DFT-PBEsol predicts that hcp Fe (space group P63/mmc) (+0.75% biaxial strain in the (10-10) plane) (remark: doubtful) has a density of states within about 0.2 eV of the Fermi energy of 1.273 states/eV per atom and an average Fermi velocity of 3.581 10⁵ m/s. DFT (LDA) gives GeNb3C3Sn (space group Pmm2) a density of states within about 0.2 eV of the Fermi energy of 0.401 states/eV per atom.